Calculated properties

## hydroxylated α-cristobalite SiO₂(101) (single silanols, 4.9 OH/nm²), band of the O-H stretch of weakly hydrogen-bonded OH bonded to Si (2 modes per cell) at the reacting site before the step O-HfCl3* + H2O2 → O-HfCl2(OOH)* + HCl (earlier: HfCl4 binds at O-H and loses Cl as HCl), simulation cell of 1.6 nm²
r2SCAN+rVV10 results
average length of the stretching bonds: 0.963 Å
longitudinal Cartesian force constant between the bonded atoms: 49.1 eV/Å²
r(H···Cl/O) hydrogen bond: 2.54 Å